{"compound": "free-standing rutile (P42/mnm) TiO₂(001) slab with 10 cation layers", "system": "2×2 lateral supercell (A = 84 Å²), top and bottom surfaces each carrying 12 H₂O", "method": "PBEsol on r2SCAN+rVV10 geometries", "remark": "not checked against measurements; these methods wrongly put other TiO2 phases below rutile", "relative energy (bulk P42/mnm rutile plus free H₂O at 0 K taken as zero) [meV per cation]": -243.9}
{"compound": "a free-standing (110) film of 4 cation layers cut from rutile (P42/mnm) GeO2", "system": "2×1 cell, with 5 H2O taken up on each face per 36 Å² cell", "method": "LDA on r2SCAN+rVV10 geometries", "remark": "not checked against measurements", "relative energy (bulk P42/mnm rutile plus free H₂O at 0 K taken as zero) [meV per cation]": -475.7}